Calculated properties

Task: estimate the r²SCAN0 result for spinel CdAl2O4 in Fd-3m.
Answer: theoretical least direct gap 5.72 eV, density 5.31 g/cm³ and energy above competing phases 26 meV/atom

Q: What does HSE06+D3 give for beta-aluminium titanate?
A: The volume is 10 Å³/atom.

Task: estimate the r²SCAN, harmonic result for natisite-type lithium titanosilicate.
Answer: lowest optical phonon at Γ (negative if imaginary) by r2SCAN -28 cm⁻¹, highest phonon at Γ without the LO shift by r2SCAN 1008 cm⁻¹, lowest phonon among the waves that double the cell (negative if imaginary) by r2SCAN -92 cm⁻¹, most imaginary phonon (negative, or 0 if there is none) by r2SCAN -92 cm⁻¹ and top of the phonon spectrum by r2SCAN 1054 cm⁻¹

Q: What does r²SCAN+rVV10 give for a (011)-oriented surface of indium antimony telluride in Immm?
A: The surface energy is 0.5 J/m2.

Task: estimate the hybrid DFT (HSE06) result for rhombohedral BiFeO3 in R3c.
Answer: birefringence at 193 nm on HSE06's bands 0.049 and refractive index at 193 nm on HSE06's bands 2.38

Task: estimate the hybrid DFT (HSE06) result for Cu2ZnSiSeS3 in Cm.
Answer: theoretical band gap 2.3 eV

Q: What does PBEsol, for the best-conducting or the mean polarisation give for Ti4ZnBi2 in I4/mcm (wavelength: 555, thickness: 200) (remark: above a zero of ε1 at 1.03 eV that is too damped to count)?
A: The energy of the lowest plasmon for the best-conducting or the mean polarisation is 16.23 eV.

Q: What does Meep, on r²SCAN give for NdRh2Pd4InB in P4mm?
A: The wire-grid extinction ratio at 365 nm is 26.6 dB and the wire-grid transmittance at 365 nm is 66 %.